Calculated properties

Au3Ga (Immm, No. 71) was studied in optB88-vdW, where its electronic DOS in a window of about ±0.2 eV centered on the Fermi energy equals 0.235 states/eV per atom and its mean magnitude of the group velocity on the Fermi surface equals 8.534 10⁵ m/s.

H5NCl2 (Imm2) was studied in r²SCAN+rVV10 (remark: doubtful), where its hole effective mass (harmonic mean over directions) equals 3.949 mₑ.

WAg3 (Pm-3m, No. 221) was studied in r2SCAN, where its density equals 12.39 g cm⁻³, its mean nearest-neighbour (NN) spacing equals 2.886 angstrom, its lattice parameter a equals 4.081 angstrom and its average nearest-neighbor distance at the 12-coordinate W site equals 2.886 angstrom.

Within r²SCAN+rVV10, Nb3S2 (I4/mmm, No. 139) is found to have an average volume per atom of 17.3 A^3/atom.

Within PBEsol, Au2HfSSe2 (C2/m, No. 12) is found to have a median optical transition energy of 3.067 eV.

TiVFeCo (F-43m, No. 216) ((001)-plane biaxial strain: +1.6%, cell clamped out of plane) was studied in PBEsol, where its total magnetic moment per atom equals 0.43 μB per atom.

B3 beryllium telluride ((111) plane strained biaxially by -0.8%) was studied in mBJ, where its computed E_gap equals 2.60 eV. Experimentally, unstrained BeTe (F-43m) has a band gap of 2.8 eV (indirect).

Within r2SCAN, Sc3HfN4 (Cmmm) is found to have a lattice parameter a of 6.376 angstrom, a lattice parameter b of 9.010 angstrom, a c of 3.185 angstrom, a density of 6.705 g cm⁻³, a mean nearest-neighbour (NN) spacing of 2.239 angstrom and a minimum distance from N to its nearest neighbors of 2.223 angstrom.

Within PBEsol, RbRuS2 (C2/c, No. 15) (at 4.5 GPa) (remark: doubtful: the average over energy may be far from the value at the Fermi level itself, and can even change the other way) is found to have an electronic DOS in a window of about ±0.2 eV centered on the Fermi energy of 0.530 states/eV per atom.

BeMg3Te4 (P-4m2, No. 115) was studied in PBEsol, where its computed Eg (direct) equals 2.291 eV.

Within AM05, LiBiSi2O6 (R3) is found to have a computed E_gap of 3.52 eV.

SrCuZnAs2 (C2, No. 5) was studied in PET-OMAD-S (machine-learned potential), where its average volume per atom equals 19.8 A^3/atom.